Computed values

clean molybdenum (110) surface, reaction Mo(PhEt)2 → Mo(PhEt)* + PhEt* (Mo(PhEt)2 = bis(ethylbenzene)molybdenum) at a full inhibitor layer of butylphosphonic acid (bound by BuPO3H2 → PC4H10O3* + ½ H2; 5.9 per nm²), A = 1.54 nm² per cell / optB88-vdW//r²SCAN+rVV10 (remark: not checked against measurements; a structure isn't fully relaxed; a surface atom is drawn up, over an unknown barrier; from a constrained structure, not a true saddle; its electronic state is in doubt) / transition-state energy relative to the separated reactants 8.16 eV / activation barrier relative to the adsorbed state 8.85 eV / transition-state destabilization by the inhibitor (positive if raised), inhibited minus uninhibited surface at their respective best sites 11.08 eV